Simulation summary

Crystal	Case	Theory	Remark	¹⁷O quadrupole coupling C_Q (eQV_zz/h) [MHz]	Asymmetry parameter of the nuclear quadrupole interaction
InGaZnO<sub>4</sub> quenched into the amorphous state at 270 K ps⁻¹	O atom (bonded to 2 In and 1 Zn; 2.89 Å from the defect) at an O vacancy holding two H (charge 0; as two H on metals; the missing O was bonded to 2 In and 2 Ga; nearest metals Ga at 1.8 Å, In at 2.1 Å, Ga at 2.4 Å, In at 2.5 Å and In at 3.6 Å)	r²SCAN	such values missed their lab check; a learned potential made the glass	5.92	0.26